r²SCAN+rVV10 predicts that Y3Ag4AlS8 in C2/m has a hole effective mass at 12 degrees from the direction perpendicular to the bc plane of 0.59 m_e, a m* of holes at 12° from the c-axis of 0.87 m_e and a b-axis hole effective mass of 1.1 m_e.
HSE06 gives Ag3NbF8 in C222 a calculated electronic band gap of 3.01 eV.
r2SCAN gives BaIr₂Zn intermetallic in R3̄m a g(E_F) of 0.67 per eV per atom.
r2SCAN predicts that barium aluminum tantalum oxide (BaAlTaO₅) in C2/c (remark: elastically unstable) has a ρ of 6.26 g/cm³.
r²SCAN+rVV10 gives C₈H₂Ag₅N₅O₉ in P1̄ an electron density-of-states effective mass of 2.8 m_e, an electron effective density of states (Nc) at 300 K of 1.2e+20 per cm³, a gap to the next-higher conduction band of 0.22 eV, a hole effective mass m_h* of 8.5 m_e, a hole DOS effective mass of 7.5 m_e and a N_v at 300 K of 5.1e+20 per cm³.
r²SCAN+rVV10 predicts that Cs3NaBe2Cl8 in P-3m1 has a ΔE_hull of 11 meV/atom, an atomization energy per atom of 3.67 eV/atom and a ρ of 3.05 g/cm³.
r2SCAN predicts that MnFe₂ intermetallic in I4₁/amd has a spectral extent of optical hyperbolicity of 0.00 eV and a mean ε2 over 800–2500 nm (interband only, no Drude term) of 61.
r2SCAN predicts that Ta₂Nb₄Si₃C₃ in C2/c has a Ta 5d electron count per atom (filled states) of 4.0, a Ta 5d-band center vs. E_F (occupied states) of -3.71 eV, a Nb 4d electron count per atom (filled states) of 4.2, a Nb 4d-band center vs. E_F (occupied states) of -3.50 eV, a Si 3p electron count per atom (filled states) of 2.8 and a Si 3p-band center vs. E_F (occupied states) of -3.42 eV.